Crystal; Symmetry; Functional; Result
hexagonal TaWCo6; No. 187; r2SCAN; "mean Bader charge (Ta) 1.27 e; mean Bader charge (W) 0.67 e; mean Bader charge (Co) -0.32 e"
Pd6P; P21/c; r2SCAN; "mean Bader charge (Pd) -0.06 e; mean Bader charge (P) 0.35 e"
rhombohedral La2MnSnO6; No. 148; r2SCAN+U; "mean Bader charge (La) 2.14 e; mean Bader charge (Mn) 1.54 e; mean Bader charge (Sn) 2.52 e; mean Bader charge (O) -1.39 e"
tetragonal Sc4TiZn5; No. 123; r2SCAN; "mean Bader charge (Sc) 1.44 e; mean Bader charge (Ti) 1.03 e; mean Bader charge (Zn) -1.36 e"
monoclinic Ga2TiO5; No. 4; r2SCAN; "mean Bader charge (Ga) 2.03 e; mean Bader charge (Ti) 2.34 e; mean Bader charge (O) -1.28 e"
monoclinic MnNbVSe4; No. 8; r2SCAN; "mean Bader charge (Mn) 1.15 e; mean Bader charge (Nb) 1.54 e; mean Bader charge (V) 1.28 e; mean Bader charge (Se) -0.99 e"
trigonal TeSe2; No. 164; r2SCAN+rVV10; "mean Bader charge (Te) 0.87 e; mean Bader charge (Se) -0.44 e"
rhombohedral Cs3RbK4Cl8; No. 166; r2SCAN+rVV10; "mean Bader charge (Cs) 0.84 e; mean Bader charge (Rb) 0.86 e; mean Bader charge (K) 0.86 e; mean Bader charge (Cl) -0.85 e"
tetragonal ScPd2Ag; No. 123; r2SCAN; "mean Bader charge (Sc) 1.66 e; mean Bader charge (Pd) -0.68 e; mean Bader charge (Ag) -0.30 e"
orthorhombic MgWO4; No. 60; r2SCAN; "mean Bader charge (Mg) 1.78 e; mean Bader charge (W) 3.12 e; mean Bader charge (O) -1.22 e"
trigonal NaSrLaF6; No. 143; r2SCAN; "mean Bader charge (Na) 0.91 e; mean Bader charge (Sr) 1.72 e; mean Bader charge (La) 2.36 e; mean Bader charge (F) -0.83 e"
monoclinic C16H14BrNO4; No. 4; r2SCAN+rVV10; "mean Bader charge (C) 0.31 e; mean Bader charge (H) 0.08 e; mean Bader charge (O) -1.17 e; mean Bader charge (N) -1.27 e; mean Bader charge (Br) -0.06 e"
orthopyroxene MgGeO3; -; r2SCAN; "mean Bader charge (Mg) 1.77 e; mean Bader charge (Ge) 2.47 e; mean Bader charge (O) -1.41 e"
hexagonal Zr7Rh3; No. 186; r2SCAN; "mean Bader charge (Zr) 1.03 e; mean Bader charge (Rh) -2.41 e"
CsPuBr5; P-1; r2SCAN+rVV10; "mean Bader charge (Cs) 0.87 e; mean Bader charge (Pu) 2.05 e; mean Bader charge (Br) -0.58 e"
monoclinic Na3BiCd2O6; No. 12; r2SCAN; "mean Bader charge (Na) 0.87 e; mean Bader charge (Bi) 2.49 e; mean Bader charge (Cd) 1.24 e; mean Bader charge (O) -1.26 e"